- Nb2MoCN2 (P-6m2): rev-vdW-DF2 (remark: doubtful: it includes the strain energy of another functional's geometry) E_f -0.8 eV per atom
- NbMoS4 (Cm), two-dimensional crystal, 1 layer: vdW-DF-C09 (remark: doubtful: it includes the strain energy of another functional's geometry) E_f -1.1 eV per atom